| crystal | system | theory | remark | result |
|---|---|---|---|---|
| NbI₅(ads) → NbI₄(ads) + I(ads) on Si-terminated NbSi₂(101̄2), CH₃-precovered at 6.5 nm⁻² | surface cell area 1.53 nm² | harmonic transition-state theory on RPBE//rev-vdW-DF2 | the barrier may be far too high, as the path may not begin at the reactant's lowest pose; the surface itself rearranges; the layer rearranges into a higher form than its reference, and a lower one may exist; may include a further rebuilding of the surface; may be too fast, as any rise to the separated fragments isn't counted | log10 of the reactive sticking coefficient at 300 °C, neglecting site blocking by the layer -44.2 |
| a-GaZnO (Ga:Zn = 5:1) | O atom (of a hydroxyl; neighbours Ga at 1.90 Å (which has 4 O), Ga at 2.04 Å (5 O); H at 0.982 Å; 0.98 Å from the defect) at interstitial H (charge +1; as a hydroxyl; nearest metals Ga at 2.3 Å, Ga at 2.4 Å, Ga at 2.6 Å, Zn at 2.6 Å and Ga at 3.1 Å) | HSE06 ΔSCF on r²SCAN geometries | a learned potential made the glass; without the cell's charged background, about 0.2 eV higher per unit of positive charge | O 1s binding energy relative to the average for oxygen in the defect-free film 1.60 eV |